Simulation summary

Compound & Space group & System & Method & Remark & Result \\
\hline
Cs2SeI4 & I4/mmm & -1.5% biaxial strain in the (001) plane & r2SCAN+D4 & without LO-TO splitting & highest optical phonon frequency at Γ 140 cm-1 \\
MoNi3Al2 & P4/mmm & - & RPA@r2SCAN & - & formation energy -0.37 eV/atom \\